Computed values

r2SCAN+rVV10 gives Ru substituting for Al at the coincidence interface of Al$_3$Sc(111) with two sheets of graphene (most stable site, one solute atom per 0.87 nm², matched at 3:16 surface cells, rotated by 30°, graphene strained by 1.8% and 1.8%) (remark: an idealized interface, with no sites tried inside the graphene; a lower, rearranged form isn't counted) a shortest Ru-Al distance from the solute of 2.78 Å, a shortest Ru-Sc distance from the solute of 2.83 Å, a Bader charge of the Ru solute of -2.31 e and a Voronoi volume of the Ru solute of 16.0 Å³.